Computed values

HSE06 hybrid DFT run on CoO6RuSr (#149), (10-11) surface plane, terminated by a half layer of O over 2 O and Ru, from the bulk band edges finished: conduction band minimum below the vacuum level = 6.1 eV
r2SCAN meta-GGA run on GdTa3O9 (P21/m), (001) surface, ending in 2 O over Gd finished: sphere-integrated magnetic moment of the topmost gadolinium atoms = 6.81 μ_B